ZnHfSe3 (R-3) (at 6 GPa) was studied in PBEsol, where its electron band mass equals 0.44 m0.
Within PBEsol, Ag<sub>2</sub>HgSSiTe<sub>3</sub> (Cm, No. 8) is found to have an electron band mass of 0.09 m0.